DFT results

When TaIr₂RuSi₂ (space group I4mm) is calculated with DFT (LDA) (remark: doubtful: it includes the strain energy of another functional's geometry), the excess enthalpy over a mechanical mixture of P4/mmm TaRu₃Si₂ and P4/mmm TaIr₃Si₂ is -86.67 meV atom⁻¹.